Calculated properties

[r²SCAN+rVV10] tetragonal (P42/nmc) HfO2 with La on 3.12% of the cation sites, Sc on 3.12% of the cation sites and compensating vacancies on 1.56% of the O sites, stress-free, one quasi-random Hf30LaScO63 cell (remark: not checked against measurements; the tetragonal cell is distorted, and is tetragonal only on average): mean optical permittivity = 4.73
[r²SCAN+rVV10] freestanding HfO₂ membrane with (100) faces and 12 cation layers, derived from the antipolar orthorhombic Pbca polymorph, 10.0 x 5.2 x 5.0 Å reference cell for hkl, uncovered surfaces (remark: not checked against measurements): surface stress along the cell's 5.04 Å edge (positive if tensile) = -2.36 N/m, surface stress perpendicular to the cell's 5.04 Å edge (positive if tensile) = 0.69 N/m, magnitude of the shear surface stress along the cell's 5.04 Å edge = 0.01 N/m
[CCSD(T)//ωB97X-D3(BJ)] formation of the PH₃⁺/GaH₂⁻ ion pair in electron collisions with free GaH₂(PH₃) molecules (remark: not checked against measurements): thermochemical threshold energy at 0 K = 9.08 eV
[r²SCAN] single Ir atom inserted into an amorphous SiN:H network with 20 at.% H, charge state 0, averaged over cells (remark: the glass is a bond-switching model): Bader charge of Ir (at the start of migration) = -0.74 e, net spin moment (at the start of migration) = 1 μB, distance from Ir to its nearest atom (at the start of migration) = 1.59 Å, strain energy of the glass (at the start of migration) = 5.64 eV
[PBEsol on r²SCAN+rVV10 geometries] perovskite-phase CaTiO₃, (110) film at +2% biaxial strain, space group Pna21, pseudocubic axes a ≤ b (remark: this method missed its lab check): optical permittivity along a = 6.21, optical permittivity along b = 6.21, optical permittivity along c = 5.86
[ωB97M-V//ωB97X-D3(BJ)] the gas-phase dissociation ZrCl3(NEtMe)⁺ → ZrCl3 + NEtMe⁺ (rearranged) (remark: not checked against measurements): dissociation energy at 0 K = 0.57 eV
[HSE06 (relaxed in HSE06) + transition-state theory with r²SCAN prefactors] V_O+2H complex in a-InGaZnO (In:Ga:Zn = 5:1:3), mean of the values at the individual sites (remark: a learned potential made the glass; not checked against measurements): log10 of the lowest-barrier hop's rate per second (charge 0, H moves among the metals, at 100 °C) = 2.3, log10 of the lowest-barrier hop's rate per second (charge 0, H moves among the metals, at 250 °C) = 5.5, log10 of the lowest-barrier hop's rate per second (charge 0, H moves among the metals, at 400 °C) = 7.3
[DD-r²SCAN] diamond-cubic Ge (space group No. 227), (Fᵢ + v_Ge) complex, net magnetization 1 μB (q = 0), 2 μB (q = -1) (remark: the spin is unsure; such values missed their lab check): vertical emission energy if radiative (electron capture at charge 0) = 0.36 eV, vertical photoionization energy (electron release from charge -1) = 0.52 eV, vertical emission energy if radiative (hole capture at charge -1) = 0.19 eV, vertical photoionization energy (hole release from charge 0) = 0.34 eV
[HSE06 on r²SCAN+rVV10 geometries] antipolar orthorhombic (Pbca) Hf0.75Zr0.25O2 with uncompensated vacancies on 3.12% of the O sites, stress-free, one quasi-random Hf24Zr8O62 cell (remark: not checked against measurements): computed band gap (counting any defect levels) = 2.5 eV
[GGA-PBEsol] anatase TiO2 with 1 La for Ti and 1 V for Ti in 8 formula units, lowest arrangement found, stress-free, space group P1 (remark: not checked against measurements; functionals give different space groups): lowest zone-center optical phonon (24-atom cell, no LO-TO splitting) = 29 cm-1, highest zone-center optical phonon (24-atom cell, no LO-TO splitting) = 871 cm-1
[PW6B95-D3(BJ)//ωB97X-D3(BJ)] the product complex of the gas-phase reaction MoO2Br2 + Si(OSiH3)3 → MoO2Br + SiBr(OSiH3)3, doublet; second reactant: a molecular model of an E′ centre, which is a threefold Si with an unpaired electron; surface modeled: silica (remark: not checked against measurements): enthalpy at 298 K relative to the separated reactants = -189.9 kJ/mol
[r²SCAN-D4//PBE0-D3(BJ)] gas-phase reaction Hf(OMe)4 → HfH(OMe)3 + HCHO (remark: not checked against measurements): reaction enthalpy at 298 K = 253.3 kJ/mol